DFT results

Within DFT-r2SCAN, tetragonal Ti₂Ru₅AlB₂ (P4/mbm) is found to have an average interband dielectric loss factor ε″ over the 800–2500 nm band of 30.
tetragonal Sc₂Pt₉Sb (P4/mmm) was studied in DFT-r2SCAN, where its average interband dielectric loss factor ε″ over the 800–2500 nm band equals 35.
orthorhombic MoGaGe (Fdd2) was studied in DFT-r2SCAN, where its average interband dielectric loss factor ε″ over the 800–2500 nm band equals 8.7.
Within DFT-r2SCAN, tetragonal SrCa₂YRh (P4/mmm) is found to have an average interband dielectric loss factor ε″ over the 800–2500 nm band of 28.
monoclinic Rh₂Pt₂Cu (C2/m) was studied in DFT-r2SCAN, where its average interband dielectric loss factor ε″ over the 800–2500 nm band equals 111.
Within DFT-r2SCAN, rhombohedral Ta₄C₃ (R3m) is found to have an average interband dielectric loss factor ε″ over the 800–2500 nm band of 46.
Zr6In5Al (Immm) was studied in DFT-r2SCAN, where its average interband dielectric loss factor ε″ over the 800–2500 nm band equals 23.
orthorhombic YScGa₄ (Immm) was studied in DFT-r2SCAN, where its average interband dielectric loss factor ε″ over the 800–2500 nm band equals 12.
Within DFT-r2SCAN, tetragonal Fe₃Pd₄Cu (I4/mmm) is found to have an average interband dielectric loss factor ε″ over the 800–2500 nm band of 29.
orthorhombic YIr₂Al₁₀ (Cmcm) was studied in DFT-r2SCAN, where its average interband dielectric loss factor ε″ over the 800–2500 nm band equals 41.
Within DFT-r2SCAN, rhombohedral Zr₂V₃W (R3̄m) is found to have an average interband dielectric loss factor ε″ over the 800–2500 nm band of 48.
Within DFT-r2SCAN, Pt12Cu3Ga (P4/mmm) is found to have an average interband dielectric loss factor ε″ over the 800–2500 nm band of 67.
PtAg6Au (P4/mmm) was studied in DFT-r2SCAN, where its average interband dielectric loss factor ε″ over the 800–2500 nm band equals 32.
tetragonal LaNiC (P4₂/mmc) was studied in DFT-r2SCAN, where its average interband dielectric loss factor ε″ over the 800–2500 nm band equals 20.
Within DFT-r2SCAN, NiRhPdPt (I-4m2) is found to have an average interband dielectric loss factor ε″ over the 800–2500 nm band of 71.
tetragonal Y₂CoRuSi₂ (P4̄m2) was studied in DFT-r2SCAN, where its average interband dielectric loss factor ε″ over the 800–2500 nm band equals 31.
Pr2Pd2Cd (P4/mbm) was studied in DFT-r2SCAN, where its average interband dielectric loss factor ε″ over the 800–2500 nm band equals 40.
tetragonal SrGaAl (P4/nmm) was studied in DFT-r2SCAN, where its average interband dielectric loss factor ε″ over the 800–2500 nm band equals 13.
Within DFT-r2SCAN, monoclinic CoTeSe₂ (C2/m) is found to have an average interband dielectric loss factor ε″ over the 800–2500 nm band of 23.
Within DFT-r2SCAN, Ba2ZnIn2 (C2/m) is found to have an average interband dielectric loss factor ε″ over the 800–2500 nm band of 26.
Within DFT-r2SCAN, orthorhombic ScHfTi (Cmcm) is found to have an average interband dielectric loss factor ε″ over the 800–2500 nm band of 35.
Within r²SCAN+rVV10, monoclinic NiPdTaTe₃ (P2₁/m) is found to have an average interband dielectric loss factor ε″ over the 800–2500 nm band of 13.
tetragonal LaPtAgSn₂ (P4/nmm) was studied in DFT-r2SCAN, where its average interband dielectric loss factor ε″ over the 800–2500 nm band equals 20.
tetragonal titanium diarsenide (I4/mcm) was studied in DFT-r2SCAN, where its average interband dielectric loss factor ε″ over the 800–2500 nm band equals 20.
Within DFT-r2SCAN, tetragonal LaNi₂P₄ (I4/mmm) is found to have an average interband dielectric loss factor ε″ over the 800–2500 nm band of 19.
tetragonal TaRhAl₂ (P4/mmm) was studied in DFT-r2SCAN, where its average interband dielectric loss factor ε″ over the 800–2500 nm band equals 32.
tetragonal TaVW₆ (P4/mmm) was studied in DFT-r2SCAN, where its average interband dielectric loss factor ε″ over the 800–2500 nm band equals 31.
orthorhombic HfCu₃ (Pmmn) was studied in DFT-r2SCAN, where its average interband dielectric loss factor ε″ over the 800–2500 nm band equals 31.
Within DFT-r2SCAN, Sc2RuZn4 (P4/nmm) is found to have an average interband dielectric loss factor ε″ over the 800–2500 nm band of 31.
Within DFT-r2SCAN, hexagonal ScInAl (P6̄m2) is found to have an average interband dielectric loss factor ε″ over the 800–2500 nm band of 33.
Within DFT-r2SCAN, Y2ReB6 (Pbam) is found to have an average interband dielectric loss factor ε″ over the 800–2500 nm band of 18.
orthorhombic Ag₃Au₂Ge (Imma) was studied in DFT-r2SCAN, where its average interband dielectric loss factor ε″ over the 800–2500 nm band equals 37.